- Ge2STe (Cm): WC (remark: doubtful) hole conductivity effective mass (directional harmonic mean) 0.085 m_e
- tungsten selenide WSe3 (#127): PBEsol (remark: doubtful: the gap is so narrow that the bands may be inverted) hole conductivity effective mass (directional harmonic mean) 0.722 m_e
- rock-salt CsCl (Fm-3m): PBE+D3(BJ) (remark: doubtful) hole conductivity effective mass (directional harmonic mean) 1.875 m_e
- CuSbSeTe (#160): RPBE (remark: doubtful: the gap is so narrow that the bands may be inverted) hole conductivity effective mass (directional harmonic mean) 0.178 m_e